{"compound": "Pb2ZrTiO6", "space_group": "R3m", "system": "interstitial Zn", "method": "r2SCAN with HSE06 band edges + a polaron self-interaction correction", "remark": "a lower state may be missing; a charge may not be stable; such peaks were too low in GaN", "luminescence peak if a centre of charge +1 captures a hole radiatively [eV]": 2.55}
{"compound": "CrB-type ZrPd", "system": "r2SCAN-optimized geometry with lattice parameters a < c < b", "method": "r2SCAN with spin–orbit coupling + Boltzmann transport with a constant mean free path", "remark": "not checked against measurements; the lattice has imaginary phonons at 295 K in one or more functionals", "orbital MR (B ⊥ I, Bλ = 100 T nm, three-axis average) [%]": 1.1, "orbital MR (B ⊥ I, Bλ = 1000 T nm, three-axis average) [%]": 34, "ordinary (orbital) longitudinal magnetoresistance averaged over three axes at a field–mean-free-path product of 100 T nm [%]": 0.56, "ordinary (orbital) longitudinal magnetoresistance averaged over three axes at a field–mean-free-path product of 1000 T nm [%]": 16}
{"compound": "amorphous In-Ga-Zn-O (In:Ga:Zn = 2:2:1)", "system": "Zn atom (bonded to 4 O; to 3 O without the defect; 2.43 Å from the defect) at interstitial H (charge +1; as a hydroxyl; nearest metals Zn at 2.4 Å, Zn at 2.4 Å, In at 2.7 Å, In at 3.4 Å and Ga at 3.5 Å)", "method": "LAK on r2SCAN geometries", "remark": "such values missed their lab check; a learned potential made the glass", "C_Q (e²qQ/h) of ⁶⁷Zn [MHz]": -29.0}
{"compound": "indium gallium zinc oxide (InGaZnO4)", "space_group": "P2/m, No. 10", "system": "pair made of nitrogen incorporated on the oxygen sublattice and fluorine incorporated on the oxygen sublattice, Ga and Zn ordered in rows, charge 0, C1 symmetry, atom: the defect's N, with 2 Ga and 2 Zn as neighbours", "method": "DFT (r2SCAN)", "highest single-atom vibrational wavenumber with all other atoms frozen [cm-1]": 708, "Einstein wavenumber along the intermediate principal axis (all other atoms fixed) [cm-1]": 613, "single-atom vibrational frequency in the softest direction with all other atoms frozen [cm-1]": 505}
{"compound": "NO on unpassivated, bare Cu(111)", "system": "intact molecule, surface coverage 1.14 nm^-2", "method": "r2SCAN+rVV10", "shortest N(adsorbate)-Cu(surface) bond length [Å]": 1.97, "largest Δr(N–O) upon adsorption [Å]": 0.056}
{"compound": "one lead atom on an unsupported, defect-free monolayer of 1H-WSe2", "method": "r2SCAN+rVV10", "remark": "this method missed its lab check", "Eb at the lowest-energy site, relative to the free atom (positive = bound) [eV]": 0.92, "saddle-point energy for passing through, measured from the free-atom limit [eV]": 5.52, "lowest-energy-site energy with respect to bulk lead [eV]": 2.18, "relative energy of the pass-through transition state (zero: Pb atom in its bulk) [eV]": 8.63}
{"compound": "bare TiN(100) slab", "system": "reaction MoOCl4 → MoOCl3* + Cl* at a full inhibitor layer of ethanol (bound by EtOH → C2H5O* + ½ H2; 6.7 per nm²), at a gas pressure of 10 Pa, in a 1.78 nm² simulation cell", "method": "transition-state theory on r2SCAN+rVV10", "remark": "not checked against measurements; each molecule is taken to wait as the bound ion; the adsorbed precursor is ionized, so this holds only at about one per cell; with estimated vibrations", "kB T² d ln k/dT for the reaction from the adsorbed state at 400 °C [eV]": 0.65, "log10(ν / s⁻¹) of the reaction out of the adsorbed state at 400 °C": 10.9, "log10 of the first-order rate constant for reaction of the adsorbed species, in s⁻¹, at 400 °C": 6.0, "log10 of forward reaction events per site per second at 400 °C, disregarding the reverse reaction": 4.1}
{"compound": "Co(CO)2(NO)* fragmentation step giving Co(CO)2* + NO* on a CoSi2(110) slab with an Co/Si mixed termination", "method": "harmonic transition-state theory on optB88-vdW//rev-vdW-DF2", "remark": "the same calculation in rev-vdW-DF2 missed its lab check on barriers", "log10 of the forward rate constant in s⁻¹ at 200 °C": 8.5, "log10 of the forward rate constant in s⁻¹ at 300 °C": 9.3, "log10 of the forward rate constant in s⁻¹ at 400 °C": 9.9, "log10 of the reverse rate constant in s⁻¹ at 300 °C, per site at unit coverages": 7.0}
{"compound": "amorphous In-Ga-Zn-O (In:Ga:Zn = 1:1:2)", "system": "Zn atom (bonded to 5 O; to 4 O without the defect; 3.89 Å from the defect) at an O vacancy holding one H (charge +1; as H on metal; the missing O was bonded to 1 In, 1 Ga and 2 Zn; nearest metals Zn at 1.9 Å, Ga at 1.9 Å, In at 2.2 Å, Zn at 2.4 Å and In at 3.4 Å)", "method": "DFT (r2SCAN)", "remark": "such values missed their lab check; a learned potential made the glass", "C_Q (e²qQ/h) of ⁶⁷Zn [MHz]": 15.6, "quadrupole asymmetry parameter η": 0.12}
{"compound": "RuH2(PF3)2(ads) → RuH2(PF3)(ads) + PF3(ads) on Ru(0001)", "method": "optB88-vdW//rev-vdW-DF2", "remark": "the same calculation in rev-vdW-DF2 missed its lab check; a ligand is bound by another atom than usual; an earlier saddle may be higher", "activation energy (Ea) relative to the adsorbed reactant state [eV]": 0.45}
{"compound": "gas-phase electron-impact dissociative ionization AlCl2(NiPr2) + e⁻ → NiPr2⁺ (rearranged) + AlCl2 + 2e⁻", "method": "PBE0-D3(BJ)//ωB97X-D3(BJ)", "remark": "not checked against measurements", "0 K thermochemical threshold energy [eV]": 8.89}
{"compound": "boron–silicon neutral-atom pair in isolation", "system": "lowest electronic state found, unrestricted calculation", "method": "scalar-relativistic LDA", "remark": "unlike r2SCAN's", "net number of unpaired electrons at 1.5 Å": 1}
{"compound": "amorphous GaZnO_x (Ga/Zn = 2/1)", "system": "Ga atom (neighbours O at 1.82, 1.90 and 1.91 Å; H at 1.58 Å; nearest metal Ga at 3.23 Å; 1.58 Å from the defect) at an O vacancy holding two H (charge 0; as two H on metals; the missing O was bonded to 3 Ga; nearest metals Ga at 1.9 Å, Ga at 2.0 Å, Ga at 2.4 Å, Ga at 3.3 Å and Ga at 3.4 Å)", "method": "HSE06 on r2SCAN geometries", "remark": "such values missed their lab check; a learned potential made the glass", "nuclear quadrupole coupling constant C_Q of ⁷¹Ga [MHz]": -14.9, "quadrupole asymmetry parameter η": 0.33}
{"compound": "Si(100)-(2×1), with one Cl on each dimer atom", "system": "reaction GeCl4 → GeCl3* + Cl* (opening one of the surface's Si-Si bonds), 1.18 nm² cell", "method": "rev-vdW-DF2//r2SCAN+rVV10", "remark": "not checked against measurements", "energy change of reaction from isolated reactants to adsorbed products [eV]": 1.14}
{"compound": "sinoite (disilicon dinitride oxide)", "system": "tantalum in an interstitial position", "method": "hybrid DFT (HSE06)", "nearest-neighbor Ta-O distance (charge state +4) [Å]": 2.04, "nearest-neighbor Ta-O distance (charge state +3) [Å]": 2.09, "nearest-neighbor Ta-O distance (charge state +2) [Å]": 2.20, "nearest-neighbor Ta-O distance (charge state +1) [Å]": 2.25, "nearest-neighbor Ta-N distance (charge state 0) [Å]": 2.26, "nearest-neighbor Ta-N distance (charge state -1) [Å]": 2.20}
{"compound": "clean (10-10) surface of AlN", "system": "Hf atom (in C6H18HfN3; bonded to 3 N, and to 2 N of the surface) of the adsorbed product of the step Hf(NMe2)4 → Hf(NMe2)3* + NMe2*, adsorbate coverage of 1.08 per nm²", "method": "PBEsol ΔSCF on r2SCAN+rVV10 geometries", "remark": "not checked against measurements; the product may have lower forms; less sure for a transition metal in a compound", "ΔEb(Hf 4f7/2) with respect to Hf with 4 N nearest neighbors in gaseous Hf[N(CH3)2]4 [eV]": 0.87}
{"compound": "carbon (C)", "space_group": "Fd-3m, No. 227", "system": "under [110] uniaxial compressive stress", "method": "DFT (r2SCAN)", "lateral strain ε_lat normal to the plane containing the load axis and [001] at 12% longitudinal compressive strain [%]": 0.0, "lateral strain ε_lat normal to the plane containing the load axis and [001] at 14% longitudinal compressive strain [%]": 0.0, "lateral strain ε_lat normal to the plane containing the load axis and [001] at 16% longitudinal compressive strain [%]": -0.1, "lateral strain ε_lat normal to the plane containing the load axis and [001] at 18% longitudinal compressive strain [%]": -0.1, "lateral strain ε_lat normal to the plane containing the load axis and [001] at 20% longitudinal compressive strain [%]": -0.1, "lateral strain ε_lat normal to the plane containing the load axis and [001] at 22% longitudinal compressive strain [%]": 1.0}
{"compound": "gaseous Mo(iPrCp)", "system": "name: (isopropylcyclopentadienyl)molybdenum", "method": "PBE0-D3(BJ)//ωB97X-D3(BJ)", "ionisation energy (vertical) [eV]": 5.92}
{"compound": "wurtzite ZnO alloyed with Mg at 16.7% of the cation sites", "system": "(0001) film, +2% epitaxial strain, one Zn40Mg8O48 SQS supercell, single-domain state", "method": "DFT (PBEsol)", "remark": "the same calculation in r2SCAN+rVV10 missed its lab check", "effective d33 of a film clamped by its substrate, along the film normal [pm/V]": 10.13}
{"compound": "a Si vacancy near the interface of pseudomorphic Si0.75Ge0.25 on Si(001)", "system": "7.5 Å into the Si from interface 1, at a site bonded to 4 Si", "method": "hybrid DFT (HSE06)", "remark": "one site in one model; this method missed its lab check", "0/-1 CTL relative to the Si0.75Ge0.25 VBM [eV]": 0.48, "trap level (0/-1) below EC of Si0.75Ge0.25 [eV]": 0.44, "ε(0/-1) − E_VBM, Si [eV]": 0.74, "trap depth below the Si conduction band, 0/-1 transition [eV]": 0.39, "-1/-2 CTL relative to the Si0.75Ge0.25 VBM [eV]": 0.62, "trap level (-1/-2) below EC of Si0.75Ge0.25 [eV]": 0.30}
{"compound": "gas-phase reaction MoH2Cp2 + Si(NH2)4 → MoH(NH2)Cp2 + SiH(NH2)3", "system": "second reactant: a molecular model of an amino group; surface modeled: silicon nitride", "method": "ωB97X-D3(BJ)", "activation entropy at 298 K and 1 bar relative to the separated reactants on the singlet surface [J/(mol K)]": -190.6, "ΔZPE‡ (singlet, relative to separated reactants) [kJ/mol]": 9.3}
{"compound": "dissociation step *cyclo[CH(SiCl3)CHCHCHCH] → *C5H5 + *SiCl3 on MoSi2(10-11) (hexagonal, Si-terminated)", "method": "rev-vdW-DF2", "remark": "this method missed its lab check", "activation energy (Ea) relative to the adsorbed reactant state [eV]": 1.85, "transition-state level on the energy profile, with the gas-phase reactant as zero [eV]": 0.47}
{"compound": "second transition state in the aqueous cleavage of the Si-Si bond of Si(OH)-Si across the dimer of a nine-atom cage cut from Si(100) and capped with H (a cluster model of silicon) by HF", "system": "3 further explicit waters, etchant at 1 mol/L, associative path; at this point: Si-Si breaks", "method": "ωB97M-V/SMD//B3LYP-D4", "Wiberg index of the scissile Si–Si bond to the leaving group": 0.20, "partial charge on the central Si from IAO population analysis [e]": 1.04, "leaving Si atom charge (IAO) [e]": -0.40}
{"compound": "amorphous Si3N4 with 4.3 NH2 and 4.3 NH per nm²", "system": "MoCl5 adsorbed on a full inhibitor layer of acetylacetone (enol) (bound by Hacac + NH2* → C5H7O2* + NH3; 3.4 per nm²), 1.16 nm² cell, gas at 10 Pa", "method": "transition-state theory on optB88-vdW//r2SCAN+rVV10", "remark": "not checked against measurements; one patch of a glass that a learned potential made; the slab has a lower form; with estimated vibrations", "lg θeq for molecular adsorption at 400 °C, with no reactions considered": -3.8}